Computed values

AgHIF [Cmc2_1, no. 36] by r²SCAN+rVV10 -> volume 20.4 Å³ per atom